{"formula": "(10-11)-oriented rhombohedral Ti3Nb2Al2 surface", "sg": "No. 166", "case": "t_film = 7.6 Å", "xc": "PBEsol", "work function [eV]": 3.65}
{"formula": "(0 0 1)-oriented orthorhombic In3AsS2 surface", "sg": "No. 71", "case": "t_film = 11.9 Å", "xc": "r2SCAN", "remark": "doubtful", "work function [eV]": 4.56}
{"formula": "(1 0 0)-oriented tetragonal CaLa2Pt2 surface", "sg": "No. 127", "case": "t_film = 11.9 Å", "xc": "r2SCAN", "work function [eV]": 2.76}
{"formula": "(11-20)-oriented trigonal YIr2O6 surface", "sg": "No. 162", "case": "t_film = 7.8 Å", "xc": "LDA", "remark": "not the ground state; doubtful", "work function [eV]": 5.54}
{"formula": "(10-10)-oriented bcc vanadium metal surface", "case": "t_film = 11.1 Å", "xc": "r2SCAN", "work function [eV]": 3.92, "experimental value": "V (Im-3m): work function = 4.12 eV (thermionic)"}
{"formula": "(1 0 0)-oriented tetragonal La4Ag3Sn surface", "sg": "No. 139", "case": "t_film = 8.1 Å", "xc": "LDA", "work function [eV]": 3.43}
{"formula": "(1 1 0)-oriented monoclinic Ta9Nb2 surface", "sg": "No. 12", "case": "t_film = 8.9 Å", "xc": "HSE12", "work function [eV]": 4.15}
{"formula": "La2YNi", "sg": "Pnma", "case": "(110) surface, 8.6 Å film", "xc": "HSE06", "work function [eV]": 2.84}
{"formula": "VPt8", "sg": "I4/mmm", "case": "(110) surface, 11.7 Å film", "xc": "HSEsol", "work function [eV]": 5.53}
{"formula": "TiCo", "case": "film with its surfaces parallel to the (001) planes, ~8 Å thick, outermost Co replaced by Ni", "xc": "PBEsol", "work function [eV]": 4.24}
{"formula": "ScAuSi", "sg": "P-6m2", "case": "(11-20) surface, 4.2 Å film", "xc": "r2SCAN+rVV10", "work function [eV]": 4.49}
{"formula": "(0 0 1)-oriented tetragonal Sr2TcO4 surface", "sg": "No. 139", "case": "t_film = 19.2 Å", "xc": "r2SCAN", "work function [eV]": 1.94}
{"formula": "(11-20)-oriented rhombohedral Ir2PdNi surface", "sg": "No. 166", "case": "t_film = 4.0 Å", "xc": "r2SCAN", "work function [eV]": 4.74}
{"formula": "HfTaVC2", "sg": "R3m", "case": "(11-20) surface, 4.7 Å film", "xc": "r2SCAN+D3(BJ)-ATM", "work function [eV]": 3.33}
{"formula": "(1 0 0)-oriented orthorhombic Ru2AlP surface", "sg": "No. 63", "case": "t_film = 4.6 Å", "xc": "r2SCAN", "work function [eV]": 4.33}
{"formula": "TaPdNiTe3", "case": "neutral Pd-on-Ni antisite in a sheet, 36-atom cell", "xc": "r2SCAN", "work function [eV]": 4.69}
{"formula": "(1 1 0)-oriented cubic RhNiCuZn surface", "sg": "No. 216", "case": "t_film = 8.2 Å", "xc": "vdW-DF-cx", "remark": "doubtful", "work function [eV]": 4.77}
{"formula": "(11-20)-oriented hexagonal MnNiSn surface", "sg": "No. 194", "case": "t_film = 6.5 Å", "xc": "HSE06", "work function [eV]": 4.50}
{"formula": "(11-20)-oriented hexagonal V4SnC2Se surface", "sg": "No. 187", "case": "t_film = 4.6 Å", "xc": "PBEsol", "work function [eV]": 4.21}
{"formula": "(1 0 0)-oriented tetragonal MgHf2Ni2 surface", "sg": "No. 127", "case": "t_film = 10.8 Å", "xc": "r2SCAN+rVV10", "work function [eV]": 3.94}
{"formula": "(10-10)-oriented trigonal TiNbFe4 surface", "sg": "No. 164", "case": "t_film = 12.1 Å", "xc": "r2SCAN", "remark": "doubtful", "work function [eV]": 4.27}
{"formula": "(1 0 0)-oriented tetragonal Rh3Cu surface", "sg": "No. 139", "case": "t_film = 9.3 Å", "xc": "PBEsol", "work function [eV]": 5.15}
{"formula": "(0 1 0)-oriented monoclinic ZrPdGe surface", "sg": "No. 11", "case": "t_film = 7.9 Å", "xc": "v2-sregTM", "work function [eV]": 4.36}
{"formula": "(0 0 1)-oriented cubic V3Zn2N surface", "sg": "No. 213", "case": "t_film = 6.5 Å", "xc": "r2SCAN", "work function [eV]": 4.06}
{"formula": "Sc6Se5S", "sg": "C2/m", "case": "(010) surface, 5.7 Å film", "xc": "LDA", "work function [eV]": 3.38}
{"formula": "MoRu6", "case": "film with its surfaces parallel to the (001) planes, approx. thickness: 12 Å, orientation: {210} (parent cubic basis)", "xc": "r2SCAN", "work function [eV]": 4.24}
{"formula": "(1 0 1)-oriented tetragonal Sc3Cu2Al surface", "sg": "No. 123", "case": "t_film = 6.1 Å", "xc": "PBEsol", "work function [eV]": 3.70}
{"formula": "Ta5Nb2Ni6", "case": "film with its surfaces parallel to the (10-11) planes, film thickness ~8 Å, plane indexed on the ordered lattice, Ti replacing the outermost Nb atoms", "xc": "HSE06", "remark": "doubtful", "work function [eV]": 4.23}
{"formula": "(0 0 1)-oriented monoclinic Ni4Au2Sn7 surface", "sg": "No. 12", "case": "t_film = 8.2 Å", "xc": "r2SCAN", "work function [eV]": 4.75}
{"formula": "(0 0 1)-oriented orthorhombic V3SiC surface", "sg": "No. 62", "case": "t_film = 22.2 Å", "xc": "rev-vdW-DF2", "work function [eV]": 4.46}
{"formula": "(1 0 0)-oriented tetragonal PtNi2Ga surface", "sg": "No. 119", "case": "t_film = 7.5 Å", "xc": "r2SCAN", "work function [eV]": 4.93}
{"formula": "(1 0 1)-oriented tetragonal PtPd2Al surface", "sg": "No. 140", "case": "t_film = 11.1 Å", "xc": "mBEEF", "work function [eV]": 5.05}